Crystal & Space group & Case & Functional & Remark & ¹⁷⁷Hf principal hyperfine coupling constant (smallest in magnitude) [MHz] & ¹⁷⁷Hf HFC principal value Aii (second largest in magnitude) [MHz] & ¹⁷⁷Hf A-tensor eigenvalue of largest magnitude [MHz] \\
\hline
monoclinic HfO2 & P2_1/c & S–N defect pair (S_O–N_O), charge 0, spin 1/2, on the O site with 4 Hf at a mean 2.20 Å and the O site with 3 Hf at a mean 2.08 Å, about C1 symmetry, nucleus: Hf with 6 O at 2.04 to 2.25 Å and 1 N at 2.33 Å, 2.33 Å from the atom with the most spin & DFT-HSE06 & this charge is never the stable one; the isotropic part lacks core polarization & 44.1 & 44.7 & 68.5 \\